{"compound": "LaPtPdAl2", "space_group": "P4/nmm", "system": "(100) face, 8.7 Å thick film", "method": "PBEsol", "work function [eV]": 3.9}
{"compound": "CaRuBN", "space_group": "P4/nmm", "system": "(100) face, 7.1 Å thick film", "method": "HSEsol", "work function [eV]": 3.6}